Simulation summary

* RbCd(NO2)3 (R3): r²SCAN Bader partial charge averaged over Rb sites 0.92 e, Bader partial charge averaged over Cd sites 1.32 e, Bader partial charge averaged over N sites 0.49 e, Bader partial charge averaged over O sites -0.62 e
* Sr3Pt2Sn2 (Pbcm): r²SCAN Bader partial charge averaged over Sr sites 1.35 e, Bader partial charge averaged over Pt sites -1.40 e, Bader partial charge averaged over Sn sites -0.62 e
* calcium magnesium hydride Ca₄Mg₃H₁₄ (P-62m, No. 189): r²SCAN Bader partial charge averaged over Ca sites 1.49 e, Bader partial charge averaged over Mg sites 1.68 e, Bader partial charge averaged over H sites -0.79 e
* Eu-Ag compound EuAg₅ (P6/mmm, No. 191): r²SCAN Bader partial charge averaged over Eu sites 1.37 e, Bader partial charge averaged over Ag sites -0.27 e
* PrCrTeO₆ (P-31c, No. 163): r²SCAN+U Bader partial charge averaged over Pr sites 2.38 e, Bader partial charge averaged over Cr sites 1.89 e, Bader partial charge averaged over Te sites 3.43 e, Bader partial charge averaged over O sites -1.28 e
* Zr2Fe12As7 (Pm): r²SCAN Bader partial charge averaged over Zr sites 1.59 e, Bader partial charge averaged over Fe sites 0.38 e, Bader partial charge averaged over As sites -1.11 e
* yttrium palladium germanide Y₃Pd₇Ge₂ (I4/mmm, No. 139): r²SCAN Bader partial charge averaged over Y sites 1.77 e, Bader partial charge averaged over Pd sites -0.71 e, Bader partial charge averaged over Ge sites -0.15 e
* YMg2AgAu4 (R-3m): r²SCAN Bader partial charge averaged over Y sites 1.84 e, Bader partial charge averaged over Mg sites 1.60 e, Bader partial charge averaged over Ag sites 0.02 e, Bader partial charge averaged over Au sites -1.27 e
* C₆H₈Cl₂N₄O₈ (P2₁/c, No. 14): r²SCAN+rVV10 Bader partial charge averaged over C sites 0.34 e, Bader partial charge averaged over H sites 0.38 e, Bader partial charge averaged over O sites -1.06 e, Bader partial charge averaged over N sites -0.83 e, Bader partial charge averaged over Cl sites 3.33 e
* BaSn2 (P63/mmc): r²SCAN Bader partial charge averaged over Ba sites 1.24 e, Bader partial charge averaged over Sn sites -0.62 e
* CaNiGe (C2/m): r²SCAN Bader partial charge averaged over Ca sites 1.39 e, Bader partial charge averaged over Ni sites -0.61 e, Bader partial charge averaged over Ge sites -0.78 e
* NH₄Sn(SO₄)F (P2₁/c, No. 14): r²SCAN+rVV10 Bader partial charge averaged over N sites -1.18 e, Bader partial charge averaged over H sites 0.51 e, Bader partial charge averaged over Sn sites 1.54 e, Bader partial charge averaged over S sites 4.05 e, Bader partial charge averaged over O sites -1.42 e, Bader partial charge averaged over F sites -0.78 e
* barium lanthanum oxide Ba₅LaO₆ (C2/m, No. 12): r²SCAN Bader partial charge averaged over Ba sites 1.37 e, Bader partial charge averaged over La sites 1.98 e, Bader partial charge averaged over O sites -1.48 e
* C₁₅H₁₈O₅S₂ (Cc, No. 9): r²SCAN+rVV10 Bader partial charge averaged over C sites 0.02 e, Bader partial charge averaged over H sites 0.06 e, Bader partial charge averaged over O sites -1.33 e, Bader partial charge averaged over S sites 2.62 e
* chromium hafnium tin oxide CrHfSnO₆ (P-31c, No. 163): r²SCAN+U Bader partial charge averaged over Cr sites 2.08 e, Bader partial charge averaged over Hf sites 2.71 e, Bader partial charge averaged over Sn sites 2.62 e, Bader partial charge averaged over O sites -1.23 e
* copper palladium fluoride CuPdF₄ (P2₁/c, No. 14): r²SCAN+U Bader partial charge averaged over Cu sites 1.42 e, Bader partial charge averaged over Pd sites 1.21 e, Bader partial charge averaged over F sites -0.66 e